Simulation summary

Formula, Symmetry, Case, Method, Remark, Result
GaAgMgSe3, Cm, -, r²SCAN, -, lattice parameter a 12.06 Å; cell parameter along the b axis 8.154 Å; unit cell dimension c 13.77 Å
SrBa3O3, R3m, -, N12, -, transverse sound velocity v_t of the polycrystalline aggregate 1.606 km/s; Debye characteristic temperature from elastic data 173.7 K
OsZr4, P-1, -, r²SCAN, -, mean atomic volume 20.8 A^3/atom
ordered Hf0.5Zr0.5Pt8, C2/m, -, MACE-MPA-0 (machine-learned potential), -, formation energy per atom -0.51 eV/atom
AsSeCl, -, "neutral Se-on-Cl antisite in a sheet, 36-atom cell", HSE06, doubtful, work function 6.18 eV
(100)-oriented TaZrSi surface, P4/nmm, t_film = 5.7 Å, r²SCAN, -, work function 4.01 eV
NbAu, P4/mmm, "(110) surface, 6.0 Å film", r²SCAN, -, density of electronic states g(E) within roughly 0.2 eV on either side of the Fermi level 0.956 states/eV per atom
In4MnMgS8, R3m, "chlorine at the sulfur position (Cl_S) (next to 3 In and 1 Mg), site fraction 1/16", PBEsol+DMFT, not the ground state, maximum long-time d-shell magnetic moment in the paramagnetic phase 4.796 Bohr magnetons; largest unscreened (instantaneous) d-shell local moment 4.818 Bohr magnetons
PdTa5, Cmmm, -, PET-MAD-S 1.6 (machine-learned potential), -, formation energy per atom -0.07 eV/atom
(001)-oriented HgCs2F4 surface, I4/mmm, t_film = 21.4 Å, r2SCAN-L, -, IP 4.86 eV
CaMg2Cu4, I4/mmm, -, PBEsol, -, density of electronic states g(E) within roughly 0.4 eV on either side of the Fermi level 0.382 states/eV per atom
WCo4NiSi9, R3m, "neutral Si vacancy (site 2 of 9), 45-atom cell, from the pure elements", PBEsol, -, energy of formation 2.65 eV
β-MoGe2, I4/mmm, "Si substituting for Ge, 1 in 18", HSE06, -, density of electronic states g(E) within roughly 0.4 eV on either side of the Fermi level 0.103 states/eV per atom
(0001)-oriented Mo2VTi2 surface, R-3m, t_film = 13.5 Å, GAM, doubtful: it includes the strain energy of another functional's geometry, E_surf 2.97 J m⁻²
AuPdCa2, P4/mmm, "sodium at the calcium position (Na_Ca), site fraction 1/16", LDA, -, density of electronic states g(E) within roughly 0.4 eV on either side of the Fermi level 0.423 states/eV per atom
Ga5Cd3Mg, Fmm2, -, HSE06, -, calculated bandgap energy 0.00 eV
(001)-oriented PtY2Si surface, P21/m, t_film = 14.6 Å, PBEsol, -, work function 2.44 eV
(001)-oriented Ni2Mo surface, I4/mmm, t_film = 10.7 Å, r2SCAN+rVV10, doubtful: it includes the strain energy of another functional's geometry, E_surf 2.71 J m⁻²
SnW2NbS8, P3m1, "neutral tungsten vacancy defect (Vac_W) (site 2 of 2), supercell size: 36 atoms, reference: pure elements", r²SCAN, doubtful: it includes the strain energy of another functional's geometry, energy of formation 5.09 eV
Y2Pt2Bi, P4/mbm, -, r²SCAN, -, lattice parameter a 7.954 Å; unit cell dimension c 3.597 Å; ρ 11.34 g cm⁻³; mean NN distance 2.931 Å; closest atom–atom distance 2.811 Å
PtRhYSi2, P4/nmm, "neutral platinum-on-yttrium antisite (Pt_Y), calculated in a cell of 40 atoms", r²SCAN, -, density of electronic states g(E) within roughly 0.4 eV on either side of the Fermi level 0.327 states/eV per atom
KNdW2O8, C2/m, "neutral W vacancy (4-fold site), 24-atom cell, from the pure elements", PBEsol, -, energy of formation 12.34 eV
(100)-oriented MgBa2F6 surface, I4/mmm, t_film = 8.0 Å, HSE06, -, IP 8.74 eV
Fe2Sr2OSe2F2, I4/mmm, -, PET-OMat-S (machine-learned potential), -, mean atomic volume 18.2 A^3/atom